Computed values

As on Ga's site next to Be on Ga's site in zinc-blende GaAs [F-43m] (charge 0, spin 1/2, about Cs symmetry, nucleus: As with 3 Ga at 2.46 to 2.47 Å and 1 As at 2.58 Å, with the most spin) was studied in HSE06, where its ⁷⁵As nuclear quadrupole coupling constant equals 115 MHz, its asymmetry of the EFG tensor equals 0.03, its spin density integrated over the atom's Voronoi cell equals 0.206 electrons, its s-orbital spin population in the atom's PAW sphere equals 0.013 electrons and its spin-up minus spin-down p occupation in the atom's PAW sphere equals 0.102 electrons.